Relaxed structures from a DFT study of S on P's site at the Ga core of the 30° Shockley partial in GaP (F-43m)

They can include metastable forms and reference structures, such as a clean host or a free molecule. Learned potentials proposed many of the starting structures, and made any amorphous part.

The defect in the dipole's cell (Ga288P287S, charge +1), relaxed in r2SCAN:
576
Lattice="20.6184 -18.908 0.9328 19.5518 18.908 -0.8187 0 0 15.4207" pbc="T T T"
P 12.015 9.045 -0.344
Ga 27.617 9.827 -0.279
P 16.533 5.897 -0.175
Ga 25.44 6.675 -0.2
P 18.738 9.033 -0.156
P 25.411 9.029 -0.198
Ga 14.259 9.824 -0.224
Ga 20.963 9.816 -0.151
P 14.285 12.191 -0.198
P 21.069 2.741 -0.067
Ga 16.597 3.54 -0.111
Ga 23.283 3.527 -0.094
P 23.227 5.886 -0.141
Ga 18.764 6.675 -0.144
P 20.968 12.175 -0.117
Ga 16.528 12.97 -0.126
Ga 23.186 12.96 -0.144
P 23.211 15.319 -0.071
Ga 21.179 0.382 0.044
P 16.592 15.331 -0.043
Ga 18.833 16.132 -0.017
P 12.472 -0.441 0.14
Ga 14.627 0.398 0.052
Ga 25.827 -2.751 0.229
Ga 12.494 -2.806 0.277
P 28.169 -6.671 0.388
Ga 10.316 -6.056 0.449
P 30.425 -3.449 0.388
Ga 30.408 -5.838 0.48
P 10.347 -3.744 0.457
P 8.072 -6.742 0.575
Ga 5.862 -2.79 0.689
Ga 32.691 -2.702 0.826
P 5.907 -0.413 0.824
Ga 3.759 0.424 0.929
P 39.644 -0.407 1.06
Ga 37.441 0.394 1.118
P 32.866 -0.349 1.231
P 4.059 2.772 1.155
Ga 6.329 3.542 1.219
P 6.385 5.904 1.319
Ga 33.18 3.594 1.438
P 33.201 5.946 1.46
Ga 8.639 6.662 1.5
Ga 28.724 6.751 1.548
P 9.215 -0.602 1.616
P 10.986 2.697 1.625
P 30.958 2.901 1.596
P 28.751 9.079 1.643
Ga 10.894 9.859 1.558
Ga 13.213 3.531 1.732
P 13.162 5.893 1.658
P 26.56 5.893 1.735
Ga 15.4 6.678 1.738
P 15.385 9.04 1.717
Ga 24.292 9.816 1.734
P 17.723 2.747 1.84
P 24.402 2.744 1.838
Ga 19.946 3.529 1.849
Ga 26.607 3.527 1.765
P 19.883 5.888 1.792
Ga 22.104 6.672 1.782
P 22.076 9.03 1.773
Ga 17.62 9.821 1.769
P 17.636 12.182 1.804
P 24.293 12.17 1.766
Ga 19.865 12.97 1.821
P 28.889 -0.39 1.882
Ga 24.533 0.383 1.935
P 19.918 15.33 1.903
Ga 22.144 16.13 1.884
P 15.65 -0.4 2.033
P 22.322 -0.405 1.973
Ga 11.306 0.375 1.994
Ga 17.861 0.392 1.991
P 18.013 -16.143 2.12
Ga 20.237 -15.344 2.089
P 20.234 -3.544 2.107
Ga 15.779 -2.757 2.132
Ga 22.458 -2.762 2.109
P 20.297 -12.983 2.164
Ga 15.876 -12.176 2.221
Ga 22.53 -12.197 2.175
P 15.869 -9.823 2.242
P 22.551 -9.835 2.202
Ga 24.788 -9.053 2.246
Ga 18.094 -9.041 2.202
P 18.068 -6.685 2.186
P 24.779 -6.69 2.22
Ga 20.293 -5.902 2.171
P 13.573 -3.56 2.222
P 26.974 -3.536 2.199
Ga 29.207 -2.713 2.24
Ga 30.938 0.632 2.241
Ga 13.616 -5.918 2.261
Ga 27.016 -5.899 2.289
Ga 9.19 -2.889 2.308
P 29.28 -9.865 2.392
Ga 11.426 -9.065 2.357
P 11.405 -6.721 2.398
P 31.533 -6.667 2.442
Ga 6.953 -5.959 2.511
P 6.975 -3.609 2.563
Ga 7.214 0.391 2.631
Ga 33.785 -5.911 2.651
P 33.838 -3.545 2.735
Ga 36.105 -2.779 2.826
P 2.733 -0.409 2.862
Ga 0.535 0.402 2.918
P 36.34 -0.419 3.029
Ga 34.148 0.357 3.126
P 7.499 2.709 3.134
P 34.255 2.752 3.325
Ga 32.185 6.749 3.416
Ga 9.779 3.445 3.478
Ga 29.889 3.62 3.548
P 9.774 5.835 3.459
S 29.86 6.024 3.542
P 12.015 9.043 3.512
Ga 12.013 6.664 3.561
Ga 14.257 9.828 3.633
Ga 27.616 9.842 3.577
P 14.35 2.742 3.702
P 27.714 2.764 3.696
Ga 16.587 3.53 3.748
P 16.527 5.889 3.681
P 23.225 5.889 3.708
Ga 18.759 6.672 3.713
Ga 25.431 6.692 3.656
P 18.739 9.033 3.698
P 25.409 9.044 3.654
Ga 20.965 9.82 3.705
P 14.277 12.197 3.659
P 20.978 12.181 3.737
Ga 16.52 12.97 3.733
Ga 23.201 12.971 3.711
Ga 27.803 0.363 3.827
P 21.073 2.742 3.786
Ga 23.285 3.528 3.761
P 16.575 15.332 3.823
P 23.256 15.334 3.781
Ga 18.814 16.13 3.843
P 19.002 -0.403 3.91
P 25.605 -0.403 3.903
Ga 14.474 0.392 3.931
Ga 21.209 0.385 3.891
P 21.334 -16.138 4.011
Ga 23.573 -15.341 4.023
Ga 19.115 -2.76 4.026
P 12.231 -0.418 4.039
Ga 16.913 -15.349 4.065
P 16.963 -12.984 4.132
P 23.641 -12.981 4.106
Ga 19.189 -12.193 4.099
P 19.201 -9.832 4.127
Ga 21.431 -9.048 4.126
P 21.412 -6.688 4.108
Ga 16.956 -5.907 4.116
Ga 23.645 -5.909 4.133
P 16.9 -3.55 4.056
P 23.589 -3.549 4.06
Ga 12.441 -2.77 4.137
Ga 25.819 -2.758 4.093
Ga 25.885 -12.2 4.169
P 25.916 -9.833 4.187
Ga 14.768 -9.049 4.183
P 14.736 -6.698 4.174
P 28.172 -6.667 4.242
P 30.441 -3.445 4.239
P 12.535 -9.836 4.265
Ga 28.161 -9.047 4.293
Ga 10.26 -5.898 4.314
Ga 30.413 -5.836 4.333
P 10.222 -3.51 4.327
P 8.061 -6.717 4.426
Ga 5.934 -2.79 4.538
P 6.187 -0.423 4.633
Ga 32.729 -2.733 4.668
Ga 31.005 0.63 4.724
Ga 3.94 0.397 4.751
P 39.58 -0.409 4.933
Ga 37.381 0.397 5.002
P 4.09 2.759 5.001
P 33.054 -0.406 5.073
Ga 6.347 3.531 5.06
P 6.395 5.898 5.163
Ga 33.202 3.599 5.276
P 33.201 5.949 5.341
Ga 8.644 6.662 5.348
P 30.996 2.886 5.44
Ga 10.894 9.861 5.413
P 10.943 2.673 5.505
P 13.15 5.876 5.518
P 28.747 9.086 5.484
Ga 13.193 3.507 5.598
Ga 26.598 3.53 5.624
P 19.885 5.887 5.646
P 26.541 5.894 5.572
Ga 15.392 6.669 5.593
Ga 22.105 6.671 5.637
Ga 28.705 6.762 5.571
P 15.382 9.033 5.57
P 22.075 9.027 5.628
Ga 17.618 9.816 5.623
Ga 24.29 9.811 5.595
P 24.287 12.164 5.627
P 29.065 -0.339 5.729
P 17.728 2.747 5.692
P 24.393 2.743 5.695
Ga 19.95 3.529 5.703
P 17.638 12.178 5.655
Ga 19.868 12.969 5.673
P 19.924 15.33 5.747
Ga 22.15 16.136 5.725
P 15.671 -0.405 5.83
P 22.299 -0.408 5.844
Ga 17.875 0.391 5.812
Ga 24.501 0.382 5.819
Ga 20.227 -15.342 5.947
P 17.999 -16.142 5.98
P 20.292 -12.981 6.02
Ga 22.525 -12.19 6.031
P 18.066 -6.685 6.047
Ga 20.291 -5.904 6.03
P 13.576 -3.566 6.043
P 20.23 -3.546 5.968
Ga 15.781 -2.762 5.972
Ga 22.453 -2.765 5.969
Ga 11.175 0.366 6.044
Ga 15.875 -12.175 6.072
P 15.869 -9.822 6.105
P 22.551 -9.829 6.057
Ga 18.094 -9.041 6.06
Ga 24.79 -9.046 6.103
P 24.787 -6.682 6.075
Ga 13.62 -5.922 6.104
Ga 27.026 -5.887 6.143
P 26.997 -3.518 6.051
Ga 29.236 -2.681 6.088
P 29.281 -9.865 6.244
Ga 11.426 -9.07 6.204
P 11.408 -6.728 6.19
P 31.531 -6.666 6.299
Ga 6.947 -5.97 6.38
Ga 9.157 -2.887 6.377
Ga 33.781 -5.908 6.516
P 6.95 -3.625 6.457
P 33.826 -3.543 6.613
Ga 36.088 -2.767 6.693
P 2.765 -0.402 6.651
Ga 0.561 0.403 6.725
Ga 7.082 0.409 6.686
P 36.268 -0.403 6.925
Ga 34.059 0.417 7.049
P 7.461 2.737 7.012
P 9.156 -0.596 7.062
P 34.239 2.784 7.196
Ga 9.756 3.465 7.347
P 9.766 5.847 7.317
Ga 32.095 6.74 7.289
Ga 29.884 3.583 7.397
P 29.884 5.943 7.392
Ga 12.009 6.667 7.417
P 12.015 9.045 7.366
Ga 27.615 9.828 7.441
P 27.705 2.768 7.548
P 16.533 5.897 7.536
Ga 25.433 6.675 7.524
P 25.408 9.029 7.509
Ga 14.259 9.824 7.487
P 14.285 12.191 7.512
Ga 27.876 0.411 7.623
P 14.373 2.742 7.555
P 21.068 2.74 7.643
Ga 16.597 3.54 7.6
Ga 23.282 3.527 7.621
P 23.221 5.885 7.564
Ga 18.764 6.675 7.567
P 18.738 9.033 7.554
Ga 20.963 9.816 7.561
P 20.967 12.175 7.594
Ga 16.527 12.97 7.584
Ga 23.186 12.96 7.568
P 23.211 15.319 7.639
P 25.663 -0.396 7.731
P 16.592 15.331 7.668
Ga 18.833 16.133 7.693
P 18.964 -0.4 7.773
Ga 14.627 0.398 7.763
Ga 21.178 0.382 7.756
P 21.341 -16.139 7.857
Ga 16.908 -15.345 7.928
Ga 23.581 -15.344 7.866
P 16.885 -3.542 7.914
P 23.596 -3.545 7.913
Ga 19.102 -2.757 7.882
Ga 25.827 -2.752 7.941
P 12.472 -0.442 7.851
P 16.957 -12.981 7.989
P 23.644 -12.983 7.952
Ga 19.184 -12.193 7.955
Ga 25.889 -12.21 8.018
P 19.202 -9.832 7.983
P 25.917 -9.84 8.04
Ga 14.755 -9.042 8.042
Ga 21.432 -9.047 7.982
P 14.725 -6.687 8.033
P 21.417 -6.687 7.963
Ga 16.946 -5.9 7.973
Ga 23.649 -5.905 7.987
Ga 12.494 -2.807 7.988
P 12.531 -9.818 8.127
Ga 28.16 -9.051 8.146
P 28.169 -6.672 8.098
P 30.426 -3.45 8.099
Ga 10.316 -6.057 8.163
Ga 30.408 -5.838 8.191
P 10.347 -3.744 8.166
P 8.071 -6.741 8.278
Ga 5.862 -2.79 8.4
Ga 32.694 -2.704 8.537
P 5.907 -0.413 8.534
Ga 3.759 0.423 8.64
P 39.643 -0.407 8.77
Ga 37.44 0.395 8.829
P 32.869 -0.356 8.94
P 4.059 2.772 8.866
Ga 6.329 3.542 8.93
P 6.384 5.904 9.029
Ga 33.166 3.602 9.153
P 33.202 5.952 9.188
Ga 8.639 6.662 9.21
P 9.215 -0.603 9.326
P 10.986 2.697 9.335
P 30.955 2.884 9.323
Ga 28.75 6.734 9.331
P 28.745 9.076 9.343
Ga 10.894 9.859 9.269
Ga 13.213 3.531 9.443
P 13.162 5.893 9.369
P 26.558 5.899 9.435
Ga 15.401 6.678 9.449
P 15.385 9.041 9.427
Ga 24.296 9.813 9.449
Ga 26.608 3.535 9.492
P 19.885 5.888 9.502
Ga 22.106 6.671 9.495
P 22.078 9.029 9.483
Ga 17.62 9.821 9.48
P 17.636 12.182 9.514
P 24.294 12.168 9.476
Ga 19.866 12.969 9.533
P 28.887 -0.395 9.594
Ga 24.532 0.383 9.648
P 17.723 2.747 9.551
P 24.402 2.744 9.55
Ga 19.946 3.53 9.56
P 19.918 15.33 9.613
Ga 22.144 16.13 9.596
P 15.65 -0.399 9.743
P 22.321 -0.406 9.683
Ga 11.306 0.375 9.704
Ga 17.861 0.392 9.701
P 18.011 -16.143 9.831
Ga 20.235 -15.344 9.799
P 20.233 -3.544 9.817
Ga 15.779 -2.756 9.843
Ga 22.457 -2.763 9.82
P 20.294 -12.983 9.873
Ga 15.867 -12.178 9.932
Ga 22.527 -12.198 9.884
P 22.55 -9.836 9.912
Ga 18.092 -9.041 9.913
P 18.068 -6.684 9.897
P 24.778 -6.691 9.93
Ga 20.293 -5.902 9.882
P 13.573 -3.56 9.932
P 26.973 -3.539 9.909
P 15.87 -9.824 9.956
Ga 24.787 -9.054 9.956
Ga 13.615 -5.917 9.974
Ga 27.015 -5.901 10
Ga 9.19 -2.89 10.018
Ga 29.205 -2.715 9.95
Ga 30.94 0.622 9.951
P 29.279 -9.865 10.102
Ga 11.419 -9.068 10.086
P 11.405 -6.722 10.11
P 31.533 -6.668 10.153
Ga 6.956 -5.962 10.222
P 6.975 -3.611 10.272
Ga 7.215 0.39 10.342
Ga 33.785 -5.913 10.362
P 33.839 -3.549 10.445
Ga 36.104 -2.779 10.537
P 2.732 -0.409 10.573
Ga 0.534 0.403 10.629
P 36.339 -0.419 10.739
Ga 34.147 0.36 10.836
P 7.499 2.709 10.845
P 34.249 2.753 11.036
Ga 32.097 6.726 11.134
Ga 9.779 3.445 11.188
P 9.774 5.835 11.169
P 12.015 9.043 11.223
Ga 29.881 3.691 11.259
P 29.86 6.016 11.252
Ga 12.013 6.664 11.271
Ga 14.257 9.828 11.343
Ga 27.628 9.837 11.289
P 14.35 2.743 11.413
P 27.725 2.753 11.407
P 16.529 5.89 11.392
P 23.229 5.889 11.42
Ga 18.762 6.672 11.424
Ga 25.442 6.683 11.368
P 18.741 9.033 11.409
P 25.416 9.039 11.364
Ga 20.968 9.818 11.416
P 14.277 12.196 11.371
P 20.98 12.18 11.448
Ga 16.519 12.97 11.444
Ga 23.203 12.969 11.421
Ga 27.798 0.367 11.536
P 21.073 2.743 11.496
Ga 16.588 3.53 11.459
Ga 23.285 3.529 11.472
P 16.575 15.332 11.533
P 23.257 15.333 11.491
P 19.003 -0.402 11.621
P 25.603 -0.408 11.614
Ga 14.475 0.393 11.642
Ga 21.209 0.386 11.601
Ga 18.813 16.13 11.553
P 21.333 -16.138 11.721
Ga 23.572 -15.341 11.733
Ga 19.116 -2.759 11.736
P 12.231 -0.417 11.749
Ga 16.906 -15.348 11.776
P 16.962 -12.983 11.842
P 23.639 -12.981 11.815
Ga 19.186 -12.194 11.81
P 19.2 -9.832 11.837
Ga 21.43 -9.049 11.836
P 21.411 -6.689 11.818
Ga 16.957 -5.904 11.826
Ga 23.644 -5.91 11.843
P 23.587 -3.551 11.77
P 16.902 -3.547 11.767
Ga 12.441 -2.769 11.847
Ga 25.816 -2.76 11.803
Ga 25.883 -12.201 11.879
P 25.916 -9.834 11.897
Ga 14.763 -9.046 11.894
P 14.74 -6.694 11.885
P 30.441 -3.447 11.949
P 12.549 -9.842 11.977
Ga 28.16 -9.047 12.003
P 28.172 -6.669 11.953
Ga 10.26 -5.897 12.025
Ga 30.413 -5.836 12.043
P 10.222 -3.509 12.037
P 8.062 -6.72 12.137
Ga 5.936 -2.792 12.248
P 6.188 -0.425 12.344
Ga 32.731 -2.737 12.379
Ga 31.008 0.618 12.433
Ga 3.941 0.396 12.461
P 39.579 -0.408 12.643
Ga 37.38 0.397 12.712
P 4.09 2.758 12.711
P 33.059 -0.414 12.784
Ga 6.347 3.531 12.77
P 6.394 5.898 12.873
Ga 33.187 3.608 12.985
P 33.211 5.957 13.039
P 30.99 2.868 13.133
Ga 8.644 6.662 13.058
Ga 10.894 9.861 13.123
P 10.943 2.673 13.215
P 13.15 5.876 13.228
Ga 28.747 6.741 13.197
P 28.744 9.082 13.205
Ga 13.193 3.508 13.308
Ga 26.6 3.539 13.318
P 26.555 5.902 13.289
Ga 15.393 6.669 13.304
Ga 22.11 6.67 13.347
P 15.382 9.033 13.28
P 22.078 9.027 13.339
Ga 17.619 9.816 13.333
Ga 24.296 9.808 13.302
P 24.289 12.162 13.338
P 29.064 -0.344 13.436
P 17.728 2.747 13.402
P 24.396 2.744 13.405
Ga 19.95 3.53 13.413
P 19.888 5.888 13.358
P 17.638 12.178 13.365
Ga 19.868 12.968 13.382
Ga 22.151 16.135 13.434
P 15.671 -0.404 13.54
Ga 17.876 0.392 13.522
Ga 24.501 0.383 13.526
P 19.924 15.33 13.457
P 22.3 -0.408 13.554
P 17.998 -16.141 13.69
Ga 20.225 -15.342 13.658
P 20.291 -12.981 13.731
Ga 22.524 -12.19 13.742
Ga 20.291 -5.903 13.74
P 20.23 -3.545 13.679
Ga 15.781 -2.761 13.682
Ga 22.453 -2.764 13.679
Ga 15.873 -12.175 13.784
P 15.872 -9.821 13.813
P 22.551 -9.829 13.768
Ga 18.094 -9.04 13.77
Ga 24.789 -9.047 13.813
P 18.067 -6.684 13.757
P 24.786 -6.683 13.785
Ga 13.619 -5.921 13.812
P 13.576 -3.565 13.753
P 26.995 -3.521 13.761
Ga 29.233 -2.683 13.797
Ga 11.176 0.366 13.754
Ga 11.419 -9.071 13.899
P 11.409 -6.726 13.9
Ga 27.025 -5.888 13.853
P 29.281 -9.865 13.955
P 31.53 -6.666 14.01
Ga 6.95 -5.974 14.091
Ga 9.157 -2.887 14.087
Ga 33.78 -5.909 14.228
P 6.951 -3.627 14.168
P 33.825 -3.543 14.325
Ga 36.087 -2.768 14.404
P 2.765 -0.402 14.362
Ga 0.561 0.403 14.435
Ga 7.083 0.409 14.396
P 36.268 -0.403 14.637
P 7.462 2.737 14.722
P 9.156 -0.596 14.773
Ga 34.059 0.418 14.757
P 34.239 2.785 14.899
P 9.766 5.848 15.027
Ga 32.096 6.74 14.974
Ga 9.756 3.465 15.057
Ga 29.884 3.583 15.079
P 29.885 5.944 15.094
Ga 12.009 6.667 15.127
P 27.705 2.768 15.247
Ga 27.877 0.411 15.327
P 14.373 2.742 15.266
P 25.664 -0.396 15.44
P 18.965 -0.4 15.484
P 21.341 -16.139 15.566
Ga 16.908 -15.345 15.638
Ga 23.581 -15.344 15.576
P 16.885 -3.542 15.624
P 23.597 -3.544 15.623
Ga 19.103 -2.757 15.592
P 16.961 -12.981 15.7
P 23.644 -12.983 15.662
Ga 19.187 -12.192 15.668
Ga 25.889 -12.21 15.728
P 19.203 -9.832 15.693
Ga 14.756 -9.041 15.746
Ga 21.433 -9.047 15.693
P 14.725 -6.687 15.742
P 21.417 -6.687 15.673
Ga 16.946 -5.9 15.682
Ga 23.649 -5.905 15.697
P 12.531 -9.818 15.826
P 25.917 -9.84 15.75
Ga 28.16 -9.051 15.857
